Computed values

According to optB88-vdW//rev-vdW-DF2, the reaction AlH(CH3)2Cl* + CoCl* → AlH(CH3)Cl* + Co(CH3)Cl* on Al/Co-terminated CoAl(110) (remark: the same calculation in rev-vdW-DF2 missed its lab check; the program warned about an electronic state; a lower minimum lies just before the saddle; only an estimate, as no saddle converged; further bonds break past the saddle) has an E_act vs. separately adsorbed reactants of 0.79 eV.
According to optB88-vdW//rev-vdW-DF2, the reaction of adsorbed HI with adsorbed Cl to form adsorbed HCl and adsorbed I on cobalt (0001) (remark: the same calculation in rev-vdW-DF2 missed its lab check) has an E_act vs. separately adsorbed reactants of 0.03 eV.
According to optB88-vdW//rev-vdW-DF2, the reaction W(OH)Cl4* + H* → WCl4* + H2O* on W(110) (remark: the same calculation in rev-vdW-DF2 missed its lab check; only an estimate, as no saddle converged) has an E_act vs. separately adsorbed reactants of 1.49 eV.
At the rev-vdW-DF2 level, the surface reaction CH3C(CH)CHC(CH3)CH2O(ads) + O(ads) → CH3C(C)CHC(CH3)CH2O(ads) + OH(ads) on Ru(10-11) (remark: this method missed its lab check) shows an E_act vs. separately adsorbed reactants of 1.34 eV.
At the optB88-vdW//rev-vdW-DF2 level, the reaction NH3* + Br* → NH2* + HBr* on Mo(110) precovered with 3.6 Br per nm² (1.12 nm² cell) (remark: the same calculation in rev-vdW-DF2 missed its lab check on clean surfaces' barriers) shows an E_act vs. separately adsorbed reactants of 1.83 eV and an Ea of the reverse step, with the products adsorbed apart as the reference of 0.28 eV.
According to rev-vdW-DF2, MoH2* + H* → MoH* + H2* on Si-terminated tetragonal MoSi2(112) (remark: this method missed its lab check; probably too high; only an estimate, as no saddle converged) has an E_act vs. separately adsorbed reactants of 0.93 eV.
At the optB88-vdW//rev-vdW-DF2 level, hfac* + CH3CH2OH* → Hhfac* + CH3CH2O* on Cu(111) (Hhfac: hexafluoroacetylacetone (enol), hfac: hexafluoroacetylacetonate) (remark: the same calculation in rev-vdW-DF2 missed its lab check; a lower minimum lies just before the saddle) shows an E_act vs. separately adsorbed reactants of 0.37 eV.
According to optB88-vdW//rev-vdW-DF2, the reaction RhH* + H* → Rh* + H2* on Si-terminated MnP-type RhSi(011) (axes b < a < c) (remark: the same calculation in rev-vdW-DF2 missed its lab check; the saddle is only one stage's, and another may be higher; DFT didn't follow the whole path) has an E_act vs. separately adsorbed reactants of 1.13 eV.
At the RPBE//rev-vdW-DF2 level, the surface reaction TiNCl2(ads) + H(ads) → TiNCl(ads) + HCl(ads) on N/Ti-terminated TiN(100) (remark: freeing the products takes more than this barrier; only an estimate, as no saddle converged; a reactant or product has no intact minimum) shows an E_act vs. separately adsorbed reactants of 2.34 eV.
According to rev-vdW-DF2, the reaction RuCl2(CO)3* + SiCl3* → RuCl(CO)3* + SiCl4* on Ru/Si-terminated CsCl-type RuSi(110) (remark: this method missed its lab check; only an estimate, as no saddle converged; further bonds break past the saddle; the top lies below the separated reactants or products) has an E_act vs. separately adsorbed reactants of 0.44 eV.
At the r²SCAN+rVV10//rev-vdW-DF2 level, Ta(NH)I4* + H* → Ta(NH)I3* + HI* on the N-terminated ε-TaN(10-11) surface (remark: the same calculation in rev-vdW-DF2 missed its lab check; a much lower path may exist; a reactant or product has no intact minimum) shows an E_act vs. separately adsorbed reactants of 3.06 eV.
According to optB88-vdW//rev-vdW-DF2, the reaction Rh(acac)3* + H* → Rh(acac)2* + Hacac* on Rh(111) precovered with 5.1 H per nm² (1.57 nm² cell, Hacac: acetylacetone (enol), acac: acetylacetonate) (remark: the same calculation in rev-vdW-DF2 missed its lab check on clean surfaces' barriers; the barrier may be too low, as DFT didn't follow the whole path; DFT didn't follow the whole path) has an E_act vs. separately adsorbed reactants of 1.41 eV.